Relaxed structures from a DFT study of the gas-phase protolysis Al(N(CH3)2)3 + CH3SH → Al(N(CH3)2)2(CH3S) + HN(CH3)2

They can include metastable forms and fragments. Learned potentials proposed many of the starting structures.

A free molecule (1 Al, 5 C, 15 H, 2 N and 1 S atoms, singlet), relaxed in ωB97X-D3(BJ):
24
pbc="F F F"
Al -0.063 0.202 0.494
C 2.739 0.317 0.006
H 2.358 0.57 -0.995
H 3.381 -0.582 -0.093
H 3.392 1.149 0.333
N 1.648 0.102 0.937
C 2.11 -0.164 2.287
H 2.712 0.676 2.685
H 2.744 -1.071 2.329
H 1.258 -0.317 2.967
C 0.1 -0.749 -2.184
H 0.479 -0.125 -3.018
H 0.961 -1.269 -1.737
H -0.56 -1.52 -2.627
N -0.6 0.041 -1.189
C -1.773 0.703 -1.726
H -1.512 1.372 -2.569
H -2.26 1.32 -0.956
H -2.523 -0.022 -2.103
C -3.03 -0.178 1.368
H -3.685 0.633 1.024
H -3.553 -0.748 2.148
H -2.817 -0.847 0.525
S -1.506 0.506 2.095

The products' complex (1 Al, 7 C, 22 H, 3 N and 1 S atoms, singlet), relaxed in ωB97X-D3(BJ):
34
pbc="F F F"
Al 0.001 -0.304 -0.271
C -1.524 0.476 2.095
H -1.628 1.465 1.629
H -2.347 0.327 2.813
H -0.556 0.436 2.612
N -1.546 -0.545 1.032
C -2.823 -0.551 0.292
H -3.68 -0.681 0.972
H -2.811 -1.366 -0.445
H -2.916 0.404 -0.243
C 2.592 0.59 0.61
H 3.498 0.015 0.324
H 2.397 1.316 -0.194
H 2.854 1.165 1.524
N 1.445 -0.266 0.811
C 1.691 -1.289 1.799
H 0.838 -1.986 1.87
H 1.867 -0.87 2.813
H 2.579 -1.909 1.556
C -0.113 2.54 -0.585
H -1.046 3.135 -0.48
H 0.345 2.461 0.414
H 0.575 3.144 -1.214
N -0.357 1.23 -1.145
C -0.931 1.299 -2.471
H -1.914 1.818 -2.477
H -0.278 1.851 -3.178
H -1.082 0.287 -2.877
C 1.387 -2.566 -1.839
H 1.702 -1.939 -2.686
H 2.068 -2.392 -0.994
H 1.458 -3.62 -2.141
S -0.334 -2.213 -1.373
H -1.412 -1.464 1.447

The reactants' complex (1 Al, 7 C, 22 H, 3 N and 1 S atoms, singlet), relaxed in ωB97X-D3(BJ):
34
pbc="F F F"
Al 0.149 0.107 0.252
C -2.637 -0.122 0.89
H -3.071 -1.113 1.151
H -3.308 0.643 1.334
H -2.701 -0.007 -0.204
N -1.274 0.024 1.344
C -1.16 -0.047 2.784
H -1.764 0.739 3.284
H -0.114 0.094 3.095
H -1.504 -1.022 3.19
C 2.896 0.789 0.7
H 3.772 0.284 0.241
H 2.589 1.603 0.025
H 3.254 1.257 1.641
N 1.797 -0.122 0.927
C 2.141 -1.201 1.824
H 1.28 -1.874 1.976
H 2.45 -0.837 2.826
H 2.979 -1.819 1.436
C 0.913 1.027 -2.336
H 1.388 2.004 -2.563
H 1.731 0.323 -2.107
H 0.429 0.687 -3.278
N -0.013 1.114 -1.232
C -1.041 2.107 -1.444
H -0.613 3.114 -1.627
H -1.686 1.872 -2.319
H -1.692 2.182 -0.56
C -1.344 -1.946 -2.016
H -1.34 -0.909 -2.377
H -1.276 -2.661 -2.845
H -2.269 -2.133 -1.454
S 0.013 -2.192 -0.855
H 1.027 -1.965 -1.704
